DFT results

When Mn2TiS4 [Cm, no. 8] (-0.8% biaxial strain in the (001) plane) is calculated with DFT (PBEsol), the net moment is 0.34 μB/atom.